First-principles data

According to HSE, SnSi5P6 (Cm) (remark: doubtful: it includes the strain energy of another functional's geometry) has an energy of formation of -0.1 eV per atom.

At the LDA level, ZrPtZn (No. 63) shows an energy of formation of -0.8 eV per atom.

At the GGA-PBEsol level, Au2ZnSiS2Te2 (No. 5) shows an energy of formation of -0.2 eV per atom.

According to r2SCAN+rVV10, NiCu2 (No. 63) has an energy of formation of 0.0 eV per atom.

According to rVV10, GaBr2 (No. 12) has an energy of formation of -1.0 eV per atom.

At the r²SCAN level, AlSc2In3N6 (P3m1) shows an energy of formation of -0.9 eV per atom.

At the r²SCAN level, MgHfN2 (I-42d) shows an energy of formation of -1.5 eV per atom.

According to SG4, Ta2NbC3 (No. 71) has an energy of formation of -0.7 eV per atom.

At the rVV10 level, Y3AlHf2N4 (No. 8) shows an energy of formation of -1.3 eV per atom.

According to LDA, MgScPtAu (No. 216) has an energy of formation of -0.9 eV per atom.

At the HSE level, NbVF6 (No. 139) shows an energy of formation of -3.2 eV per atom.

At the r2SCAN-L level, Hf2CrN (No. 166) (remark: doubtful: it includes the strain energy of another functional's geometry) shows an energy of formation of -0.7 eV per atom.

At the GGA-PBEsol level, Ga2Al2PAs3 (No. 8) shows an energy of formation of -0.4 eV per atom.

At the SCAN level, ZrPtS3Te (No. 156) (remark: doubtful: it includes the strain energy of another functional's geometry) shows an energy of formation of -0.9 eV per atom.

According to PET-MAD-S 1.6 (machine-learned potential), Na2TiF6 (No. 189) has an energy of formation of -3.3 eV per atom.

At the MACE-MPA-0 (machine-learned potential) level, Sn2Sb2Te2Se3 (Cm) shows an energy of formation of -0.2 eV per atom.